PBEsol run on GaAg3Pd12 (No. 123) finished: N(E) within ~0.4 eV of E_F = 0.934 states/eV per atom
r²SCAN+SOC run on V8W5 (R-3m), neutral V vacancy (14-fold site), 52-atom cell finished: N(E) within ~0.4 eV of E_F = 0.836 states/eV per atom
GAM run on Cu2ScO4 (No. 15), Y at the Sc position (YSc), 1/4 substitution (remark: doubtful: the cells may differ in a second way, such as a distortion that only some of them made, so their differences needn't come from the stated change) finished: N(E) within ~0.4 eV of E_F = 0.361 states/eV per atom
HSE06 run on LaPt4Ag (F-43m) finished: N(E) within ~0.4 eV of E_F = 0.434 states/eV per atom